First-principles data

BN in F-43m, Ni on B's site, charge 0, spin 3/2, about Td symmetry, nucleus: B with 4 N at 1.53 to 1.58 Å, 2.6 Å from the atom with the most spin, mean of 12 alike by r²SCAN on HSE06 geometries (remark: in a test radical the isotropic part was over 25% off the all-electron value) → isotropic hyperfine parameter a for ¹¹B -1.79 MHz, dipolar hyperfine coupling T of ¹¹B (A∥ = a_iso + 2T) 1.07 MHz
Pd cluster with 6 atoms on Ag(111), lowest-energy structure found, unreacted with the surface by RPBE (remark: the same calculation in r2SCAN+rVV10 missed its lab check; rests on an intact structure that is metastable against reacting with the surface) → E_b = [n E_adatom/slab − E_cluster/slab − (n − 1) E_slab]/n 0.44 eV, adatom detachment energy (one atom, final state an isolated adatom) 0.64 eV, average binding energy per atom of the supported cluster, free-atom reference (positive = bound) 2.51 eV, ΔE of fission into supported clusters of size 4 and 2 0.93 eV, ΔE of fission into supported clusters of size 3 and 3 0.93 eV
interstitial O near the interface of monoclinic ZrO2(001) on amorphous SiO2, 2.4 Å into the monoclinic ZrO2 from interface 1, bonded to 1 O at charge +2, bonded to 1 Si + 1 Zr at charge -2 by r²SCAN (remark: one site in one model; the defect moves or rebonds away from this site; the same calculation in HSE06 missed its lab check) → effective electron correlation energy, U_eff, of the defect in charge state 0 1.14 eV, effective electron correlation energy, U_eff, of the defect in charge state -1 -0.25 eV
Si3N4 on the polar faces of GaN, N vacancy (charge -1; 5.1 Å into the amorphous Si3N4 from the interface at the Ga face (0001) of GaN; nearest its centre are Si at 1.7 Å, Si at 2.0 Å and N at 2.7 Å) in a stack by PBEsol on HSE06 geometries (remark: atoms' shifts narrowly missed their lab check; one small model of the interface; includes a wider rearrangement of the stack; atoms move off their sites; a lower structure may be missing) → defect-induced ΔE_B(N 1s) (initial state, one atom 3.3 Å from the defect center, lower of 2 distinct values there) -1.33 eV, defect-induced N 1s BE shift without final-state effects (one atom 3.3 Å from the defect center, higher signed value of the 2 site types there) 0.10 eV, defect-induced initial-state Si 2p CLS of a single atom at 3.4 Å from the centre of the defect -0.42 eV
β-Ga2O3, germanium-calcium pair (Ge_Ga–Ca_Ga), minimum-energy configuration at every charge state by DD-r²SCAN (remark: the supercell may bias an open shell's anisotropy; not checked against measurements) → P_min (q = +1, E_F at VBM), lowest principal value of the elastic dipole tensor P_ij (P > 0 for expansion) 11.5 eV, second-largest principal value of the elastic dipole tensor P_ij at q = +1 with the Fermi level at the valence band edge (positive sign for expansion) 15.0 eV, highest elastic dipole principal value for the defect with charge +1, Fermi level at the top of the valence band (expansion positive) 18.7 eV
ruthenium (10-10) surface, bare before adsorption, with 4.4 × 10¹⁴ Cl atoms/cm² adsorbed, removal of one surface atom as RuCl3(g), 0.92 nm² supercell by rev-vdW-DF2//r²SCAN+rVV10 (remark: not checked against measurements; an upper bound; its electronic state is in doubt; r2SCAN+rVV10's magnetism here may be an artefact) → minimum removal energy over the sites sampled, any ligands coming from the surface 9.15 eV
the gas-phase dissociative electron attachment e⁻ + AlCl2(OtBu) → AlCl2⁻ + OtBu by CCSD(T)//ωB97X-D3(BJ) (remark: not checked against measurements) → 0 K thermochemical limit for the reaction 2.71 eV
gas-phase ion-pair formation e⁻ + SeCl(OSiMe3) → SeCl⁻ + OSiMe3⁺ (rearranged) + e⁻ by CCSD(T)//ωB97X-D3(BJ) (remark: not checked against measurements) → 0 K thermochemical limit for the reaction 6.51 eV
fluorine substituting for oxygen in amorphous gallium zinc oxide with Ga:Zn = 1:1, O site originally coordinated by two Ga (1.83, 1.84 Å) and one Zn (1.98 Å), Fermi level at the CBM, referenced to ½F2 and ½O2 by HSE06 (remark: a learned potential made the glass; not checked against measurements; one site in one model; includes a lasting rearrangement of the glass) → formation energy in charge state +1 0.49 eV
pristine (110) facet of GaP, reaction Zn(C2H5)2(g) → ZnC2H5* + C2H5* (dissociative adsorption; ZnC2H5 goes to the P atom and C2H5 to the Ga atom) at two bonded surface atoms (bare Ga and bare P), cell area 1.25 nm² by r²SCAN+rVV10 (remark: this method missed its lab check on barriers; no saddle was found; the barrier from the intact adsorbed state is unknown) → ΔE‡ from the start of the reaction path 0.00 eV
β-Si3N4(0001) surface with 6.0 NH2/nm² and 6.0 NH/nm², reaction N-GaMe2* + NH3 + NH3 → N-GaMe(NH2)* + CH4 + NH3 (co-reactant's ligand exchange; following N-H* + GaMe3 → N-GaMe2* + CH4; the grafted Ga is bonded to one N and one NH2 of the surface), cell area 1.50 nm² by r²SCAN+rVV10 → highest occupied level of the slab relative to the vacuum level before the reaction -4.62 eV, energy of the slab's lowest unoccupied state relative to the vacuum level before reaction -0.79 eV, out-of-plane dipole moment change per cell from the starting surface to the transition state (outward positive) 0.50 e Å
amorphous HfO2 on monolayer MoS2, S atom (bonded to 3 Mo at 2.35 to 2.37 Å; 3.1 Å from the defect's centre; 1.5 Å into the monolayer MoS2 from the other interface) at an S vacancy (charge -1; spin moment 1 μB; 1.5 Å into the monolayer MoS2 from the interface) in a stack by r²SCAN ΔSCF on HSE06+D3(BJ) geometries (remark: atoms' shifts narrowly missed their lab check; one small model of the interface; the mean of any spin-split line) → S 2p core-level binding-energy shift relative to the mean line inside the defect-free monolayer MoS2 -0.54 eV
Mo₁ on 1.5% biaxially strained (tensile) monolayer WS2 by HSE06//r²SCAN+rVV10 (remark: the same calculation in r2SCAN+rVV10 missed its lab check on barriers; the adatom is metastable, as it's lower once it enters or rearranges the surface; functionals disagree on its spin) → adatom migration barrier for hopping in the most favourable direction 0.037 eV
w-AlN, hydrogen-yttrium pair (H_i–Y_Al), Cs geometry, charge q = -1 by RPBE at r²SCAN's lattice → average distance between the defect H atom and 2 neighboring Al atoms 1.781 Å
amorphous In-Zn-O with In:Zn = 1:1, O atom (bonded to 3 In and 1 Zn; 2.89 Å from the defect) at interstitial H (charge -1; as H on metal; nearest metals Zn at 1.6 Å, Zn at 1.6 Å, In at 2.9 Å, In at 2.9 Å and In at 3.2 Å) by HSE06 on r²SCAN geometries (remark: such values missed their lab check; a learned potential made the glass; usually not the lowest form at this charge; includes a lasting rearrangement of the glass) → electric quadrupole coupling constant C_Q of the O-17 nucleus 1.82 MHz
cubic BeSe in F-43m, No. 216, brittle cleavage parallel to the (100) crystallographic plane, stepped cut, 5.17 × 5.17 Å cell by PBEsol on rescaled r²SCAN geometries (remark: not checked against measurements; may depend on the slab's thickness) → ideal work of separation to form two relaxed surfaces in the most favorable configuration found with r2SCAN 2.02 J/m^2